Simulation summary

trigonal ordered Cd0.5Zn0.5O in P3m1, at 5 GPa / GGA-PBEsol / volume strain εV -3.893 %